Simulation summary

compound & space group & system & theory & remark & result \\
\hline
BaCaCdSb$_{2}$ & Cmc2$_{1}$ & ε_[100] = +3%, uniaxial & HSE06 & - & mean atomic volume 34 Å³/atom \\
LaY$_{5}$As$_{6}$ & C2/m & - & r2SCAN & - & mean atomic volume 26 Å³/atom \\
Ti$_{3}$MoSi$_{4}$ & Pmmm & - & r2SCAN & - & distance from Ti to its farthest first-shell neighbor 2.882 Å \\
Ca$_{2}$SnTe$_{3}$ & P$\bar{3}$m1 & - & HSE06 & without LO-TO splitting & highest phonon wavenumber at q = 0 (without LO–TO splitting) 217 cm^-1 \\
Co$_{2}$AlSn$_{2}$ & P$\bar{3}$m1 & - & MS0 & - & mean atomic volume 16 Å³/atom \\
HfMo$_{6}$P$_{4}$ & P$\bar{6}$m2 & at 3 GPa & HSEsol & - & computed electronic band gap 0.0 eV \\
CaAu2GeS2Se2 & C2 & +2.4% biaxial strain in the (100) plane & rev-vdW-DF2 & - & conduction-band effective mass 0.33 mₑ \\
Cu$_{5}$RuAl$_{6}$ & Cmmm & - & HSE06 & - & N(E) within ~0.4 eV of E$_{F}$ 0.196 states/eV per atom; Hill shear modulus 60.94 GPa; aggregate Young's modulus Y (VRH) 159.2 GPa; ν$_{VRH}$ 0.306; v$_{L}$ (polycrystal) 5.982 km/s; S-wave velocity of the polycrystalline material 3.160 km/s \\
MgNb5O12 & C2 & - & PBEsol & - & ΔH$_{f}$ -2.6 eV per atom \\
SiGe$_{5}$N$_{8}$ & Pm & shear strain of +5.4% between the [001] and [010] directions & GW (G0W0@r²SCAN) & - & computed electronic band gap 4.6 eV \\
SnC2N4 & Pn-3m & - & r²SCAN+rVV10 & - & computed lowest direct bandgap 4.160 eV \\
RhPd$_{3}$ & Pmmn & - & r2SCAN & doubtful & mean atomic volume 15 Å³/atom \\